1. FeNi4 intermetallic (space group R-3m, #166), Au on the Ni site (next to 3 Fe and 9 Ni), sublattice concentration 1/28: r2SCAN meta-GGA cell parameter a 2.493 Å, length of lattice vector c 30.65 Å, doped-site bond distance d_avg, averaged over the 12 nearest neighbours 2.567 Å, relative change in volume per atom 2.046 %